Calculated properties

crystal, space group, case, functional, remark, result
Sc4TiRu5, P4/mmm, Ru-99 Moessbauer spectrometry, r2SCAN meta-GGA, -, average isomer shift relative to Ru metal -0.08 mm/s
RbMnIBr2, P21/m, -, r2SCAN+U+rVV10 shifted to the HSE06 gap, -, refractive index n (λ → ∞) 1.82; optical permittivity ε_opt 3.32; index of refraction at 589 nm 1.87; long-wavelength birefringence 0.045; Δn(589 nm) 0.053; Abbe no. 26
LaY2Rh9, R-3m, -, HSE06 hybrid DFT, -, theoretical band gap 0.00 eV
SmCoC2, Cc, -, r2SCAN meta-GGA, -, samarium 5d occupation number per atom 2.0; DOS-weighted average of E − EF over occupied Sm 5d states -3.72 eV; cobalt 3d occupation number per atom 7.8; DOS-weighted average of E − EF over occupied Co 3d states -1.84 eV; carbon 2p occupation number per atom 3.2; DOS-weighted average of E − EF over occupied C 2p states -5.13 eV
La3In3Al, C2/m, -, r2SCAN meta-GGA, -, magnetic moment 0.18 Bohr magnetons per atom
C2H4N8O6, P-1, -, r2SCAN+rVV10, -, enthalpy of formation -0.09 eV per atom
KFeRhCl6, P312, -, r2SCAN+U+rVV10, -, n-type DOS effective mass 9.0 m₀; effective density of states at the conduction band edge at 300 K 6.8e+20 cm⁻³; energy separation to the next conduction band of the same spin 0.03 eV; energy separation to the opposite-spin conduction band minimum 0.00 eV; mh* 30 m₀; mh* (DOS) 14 m₀
CaY2Zn, P4/mmm, -, r2SCAN meta-GGA, -, g(EF) 0.53 per eV per atom
C6H12MnO14P2, P-1, -, HSE06 hybrid DFT, -, theoretical band gap 3.83 eV
SrNi2Sn2, Fddd, -, r2SCAN meta-GGA, -, nickel 3d occupation number per atom 9.0; DOS-weighted average of E − EF over occupied Ni 3d states -1.75 eV; tin 5s occupation number per atom 1.6; DOS-weighted average of E − EF over occupied Sn 5s states -7.63 eV; tin 5p occupation number per atom 3.2; DOS-weighted average of E − EF over occupied Sn 5p states -2.80 eV
VPdAu, C2/c, -, r2SCAN meta-GGA, -, bulk modulus 157 GPa
LiRhSn4, I4/mcm, -, r2SCAN meta-GGA, -, absorption cross section per unit volume of a small sphere in water from 400 to 700 nm 11 μm²/μm³; absorption cross section per unit volume of a small sphere in water from 700 to 1350 nm 2.6 μm²/μm³
Cu2ZnOsO6, C2/c, -, r2SCAN+U, -, enthalpy of formation -1.06 eV per atom
Y4Mg3Ag, P4/mmm, -, r2SCAN meta-GGA, -, (ρλ)_max (worst transport axis) 18.9 ×10⁻¹⁶ Ω m²; spin polarization of the current -6 %
La3Al5O12, Ia-3d, -, r2SCAN meta-GGA, -, mean Bader effective charge QB of La 2.15 e; mean Bader effective charge QB of Al 2.57 e; mean Bader effective charge QB of O -1.61 e
Ca2GaSn4, I4/mmm, -, r2SCAN meta-GGA, -, mean Bader effective charge QB of Ca 1.34 e; mean Bader effective charge QB of Ga -0.45 e; mean Bader effective charge QB of Sn -0.56 e
C20H19Br, Pc, -, r2SCAN+rVV10 shifted to the HSE06 gap, -, lowest photon energy with direct absorption coefficient α_dir ≥ 1 μm⁻¹ 3.88 eV; theoretical onset–gap separation (E_onset − E_gap) 0.05 eV; lowest photon energy with direct absorption coefficient α_dir ≥ 10 μm⁻¹ 4.08 eV; direct-transition absorption coefficient α(589 nm) 0.00 per μm; η_max of an ideal 0.5 μm thick solar cell (direct transitions only) 0.1 %
CuAgZn2, P4/mmm, -, r2SCAN meta-GGA, -, real part of the relative permittivity at 633 nm -9.5; imaginary permittivity ε″ at 633 nm 8.1
RbTlBr4, Pnna, -, r2SCAN+rVV10, -, main component Vzz of the EFG tensor at Rb -1.05 ×10²¹ V/m²; Rb-site field-gradient asymmetry parameter 0.58; magnitude of e²qQ/h at the Rb site 3.40 MHz; highest ν_NQR(Rb) 1.79 MHz; main component Vzz of the EFG tensor at Tl -7.29 ×10²¹ V/m²; Tl-site field-gradient asymmetry parameter 0.99
K2RhBr2Cl4, I4/mmm, -, r2SCAN+rVV10, -, mean Bader effective charge QB of K 0.88 e; mean Bader effective charge QB of Rh 1.03 e; mean Bader effective charge QB of Br -0.34 e; mean Bader effective charge QB of Cl -0.52 e
MgIr3Ga2, P4/mmm, -, r2SCAN meta-GGA, -, average QTAIM atomic volume of Mg 4.8 Å³; average QTAIM atomic volume of Ir 20.1 Å³; average QTAIM atomic volume of Ga 9.7 Å³
ZrTiCSe, P-3m1, -, r2SCAN meta-GGA, "metallic, and in good metals electrons carry most of the heat", bulk modulus divided by modulus of rigidity 1.38; longitudinal elastic wave velocity (vl) 7.08 km/s; transverse wave speed cT 4.30 km/s; mean sound velocity vm 4.75 km/s; Debye temperature θD 574 K; minimum lattice thermal conductivity 1.4 W/(m·K)
HoAsS, Pnma, -, r2SCAN meta-GGA, -, holmium 5d occupation number per atom 2.0; arsenic 4s occupation number per atom 1.7; DOS-weighted average of E − EF over occupied As 4s states -10.95 eV; arsenic 4p occupation number per atom 3.4; sulfur 3p occupation number per atom 4.7; DOS-weighted average of E − EF over occupied S 3p states -3.36 eV
RhSnBi, F-43m, -, r2SCAN meta-GGA, -, unscreened Drude ħω_p 5.45 eV; lowest plasmon energy 15.30 eV; negative of the ratio of the real to the imaginary part of the permittivity at 633 nm 0.21; αs (opaque sample) 41 %; visible light transmittance of a 10 nm film 27 %; mean imaginary part of the interband dielectric function from 800 to 2500 nm 26